Calculated properties

[r2SCAN] NbIr3In2 in P4/mmm: electrons per atom (filled shells, Nb 4d) = 4.0, band centre from the Fermi level (filled shells, Nb 4d) = -3.07 eV, electrons per atom (filled shells, Ir 5d) = 8.1, band centre from the Fermi level (filled shells, Ir 5d) = -2.88 eV, electrons per atom (filled shells, In 5s) = 1.0, band centre from the Fermi level (filled shells, In 5s) = -7.19 eV
[r2SCAN+rVV10] triclinic C14H11BrClNO in P-1: volume = 10.9 Å³ per atom
[r2SCAN] tetragonal LaRhPtAs2 in P4/nmm: states at the Fermi level per eV per atom of its element (La 5d) = 0.27, states at the Fermi level per eV per atom of its element (La 4f) = 0.056, states at the Fermi level per eV per atom of its element (Pt 5d) = 0.15, states at the Fermi level per eV per atom of its element (Rh 4d) = 0.45, states at the Fermi level per eV per atom of its element (As 4s) = 0.030, states at the Fermi level per eV per atom of its element (As 4p) = 0.21
[HSE06] monoclinic V3O5F in Pc: computed least direct gap = 1.71 eV